Simulation summary

| Crystal | Symmetry | Functional | Calculated least direct gap [eV] | Calculated band gap with spin-orbit coupling [eV] |
|---|---|---|---|---|
| OsSbTe | P2₁/c, #14 | HSE06 | 1.78 | 1.37 |